Calculated properties

We ran AK13 on Mo2 Se2 Te4 W1 (P-6m2) and found that its theoretical band-gap energy is 0.5 eV.